With a learned potential, on a structure that the potential relaxed and DFT didn't, we obtain for IrB2 (C2/m) an equilibrium volume V0 from ML force field relaxation only (no DFT relaxation) of 9.43 Å³/atom, a MLIP formation energy (MLIP-relaxed structure, no DFT relaxation) of 0.177 eV per atom and a MLIP energy above competing phases (MLIP-relaxed structure, no DFT relaxation) of 318 meV atom⁻¹. Calculations on TlAs (F-43m) with a learned potential, on a structure that the potential relaxed and DFT didn't yield an equilibrium volume V0 from ML force field relaxation only (no DFT relaxation) of 29.27 Å³/atom, a MLIP formation energy (MLIP-relaxed structure, no DFT relaxation) of 0.096 eV per atom and a MLIP energy above competing phases (MLIP-relaxed structure, no DFT relaxation) of 96 meV atom⁻¹. With a learned potential, on a structure that the potential relaxed and DFT didn't, we obtain for Zr2O (P4_2/mnm) an equilibrium volume V0 from ML force field relaxation only (no DFT relaxation) of 15.71 Å³/atom, a MLIP formation energy (MLIP-relaxed structure, no DFT relaxation) of -1.947 eV per atom and a MLIP energy above competing phases (MLIP-relaxed structure, no DFT relaxation) of 62 meV atom⁻¹.